Computed values

Calculations on a neutral P vacancy in Ba3As2P (space group P-62m) (36-atom cell, from the pure elements) with MS-B86bl (remark: doubtful: it includes the strain energy of another functional's geometry) yield a defect formation energy of 2.04 eV.
Calculations on the Vac$_{Mo}^{0}$ defect (site 3 of 3) in W$_{2}$Mo$_{3}$AlN$_{6}$ (space group P3m1) (48-atom supercell, referenced to the pure elements) with PET-OMAD-S (machine-learned potential) yield a defect formation energy of 2.97 eV.
With PET-OMAD-S (machine-learned potential), we obtain for the Sb$_{Sc}^{0}$ defect (13-fold site) in Sc$_{4}$CoSb (space group C2/c) (24-atom supercell, referenced to the pure elements) a defect formation energy of -1.54 eV.
With WC, we obtain for the Vac$_{Ag}^{0}$ defect in BaAg$_{2}$Sn$_{3}$ (space group P6/mmm) (36-atom supercell, referenced to the pure elements) (remark: doubtful: it includes the strain energy of another functional's geometry) a defect formation energy of 0.07 eV.
With SevenNet-l3i5 (machine-learned potential), we obtain for a neutral Au vacancy (site 1 of 5) in Au12Ag3Zn (space group P4/mmm) (32-atom cell, from the pure elements) a defect formation energy of 0.56 eV.
Calculations on a neutral Ag-on-Ca antisite in Ca2LaAgF8 (space group I4/mmm) (24-atom cell, from the pure elements) with LDA (remark: doubtful: it includes the strain energy of another functional's geometry) yield a defect formation energy of 9.14 eV.
With HSE06, we obtain for the Mo$_{Ru}^{0}$ defect (8-fold site) in Mo$_{2}$Ru$_{4}$CuAl (space group R$\bar{3}$m) (32-atom supercell, referenced to the pure elements) (remark: doubtful: it includes the strain energy of another functional's geometry) a defect formation energy of 1.12 eV.
Calculations on the Vac$_{In}^{0}$ defect (site 6 of 6) in In$_{6}$Al$_{2}$N$_{5}$P$_{3}$ (space group Cm) (32-atom supercell, referenced to the pure elements) with PBEsol yield a defect formation energy of 5.35 eV.
With HSE06, we obtain for the Vac$_{Se}^{0}$ defect (site 3 of 3) in Cd$_{2}$Hg$_{2}$SSe$_{3}$ (space group Pm) (32-atom supercell, referenced to the pure elements) (remark: doubtful: it includes the strain energy of another functional's geometry) a defect formation energy of 2.19 eV.
With r2SCAN, we obtain for a neutral Ca vacancy in Ca2La3Sn3 (space group P63/mcm) (32-atom cell, from the pure elements) a defect formation energy of 1.52 eV.
Calculations on a neutral W-on-Ta antisite (14-fold site) in Ta2NbW4 (space group Cm) (28-atom cell, from the pure elements) with PET-OMAD-S (machine-learned potential) yield a defect formation energy of -0.11 eV.
Calculations on the Y$_{i}^{0}$ defect in Y$_{2}$Pt$_{3}$CuGa$_{4}$ (space group P$\bar{4}$m2) (30-atom supercell, referenced to the pure elements) with r2SCAN yield a defect formation energy of 1.49 eV.
Calculations on the Vac$_{Y}^{0}$ defect in YCu$_{3}$O$_{4}$ (space group Pm$\bar{3}$n) (32-atom supercell, referenced to the pure elements) with r2SCAN yield a defect formation energy of 7.95 eV.
With SevenNet-l3i5+D3(BJ) (machine-learned potential), we obtain for a neutral Al vacancy (site 2 of 4) in Ga4Al4Se7S (space group P3m1) (48-atom cell, from the pure elements) a defect formation energy of 2.24 eV.
With r2SCAN+D3(BJ), we obtain for the Vac$_{S}^{0}$ defect (site 1 of 7) in Mo$_{2}$Re$_{2}$S$_{7}$Se (space group Pm) (24-atom supercell, referenced to the pure elements) a defect formation energy of 1.76 eV.
Calculations on a neutral Te-on-S antisite (site 1 of 2) in Mo2S2SeTe (space group P-6m2) (36-atom cell, from the pure elements) with HSE06+D3(BJ) (remark: doubtful: it includes the strain energy of another functional's geometry) yield a defect formation energy of 0.73 eV.
Calculations on the Ba$_{i}^{0}$ defect in NaBa$_{4}$CuC$_{2}$O$_{10}$ (space group I$\bar{4}$2m) (36-atom supercell, referenced to the pure elements) with PBEsol yield a defect formation energy of 2.16 eV.
Calculations on a neutral O interstitial in PbCd3S4 (space group Pm) (32-atom cell, from the pure elements) with r2SCAN+rVV10 yield a defect formation energy of 0.45 eV.
Calculations on the Al$_{Na}^{0}$ defect in NaAlSe$_{2}$ (space group I$\bar{4}$2d) (32-atom supercell, referenced to the pure elements) with LDA (remark: doubtful: it includes the strain energy of another functional's geometry) yield a defect formation energy of 2.83 eV.
With HSE06, we obtain for a neutral O interstitial in MgPbSn4Se6 (space group P2/m) (24-atom cell, from the pure elements) (remark: doubtful: it includes the strain energy of another functional's geometry) a defect formation energy of -0.85 eV.
Calculations on a neutral N interstitial in Y9Al3N2 (space group P-3m1) (28-atom cell, from the pure elements) with HSE06 (remark: doubtful: it includes the strain energy of another functional's geometry) yield a defect formation energy of -4.73 eV.
Calculations on the As$_{i}^{0}$ defect in Zr$_{7}$As$_{4}$ (space group P$\bar{1}$) (in the zirconium-rich limit, using a cell of 44 atoms) with HSE06 (remark: doubtful: it includes the strain energy of another functional's geometry) yield a defect formation energy of 4.05 eV.
Calculations on the Se$_{Sn}^{0}$ defect in TiSn$_{3}$S$_{6}$Se$_{2}$ (space group R$\bar{3}$m) (24-atom supercell, referenced to the pure elements) with HSE06 (remark: doubtful: it includes the strain energy of another functional's geometry) yield a defect formation energy of 2.32 eV.
With PBEsol, we obtain for the Vac$_{Fe}^{0}$ defect in TiFe$_{4}$Zn (space group F$\bar{4}$3m) (24-atom supercell, referenced to the pure elements) (remark: doubtful) a defect formation energy of 2.03 eV.